Calculated properties

According to r²SCAN+rVV10, Bi2O2ICl in Pmma has an area-normalized exfoliation energy of 12.9 meV/Å².